Sb2POCl (space group P4/nmm), (100) slab, film thickness 7.8 Å | GGA-PBE | calculated Eg (direct) 0.659 eV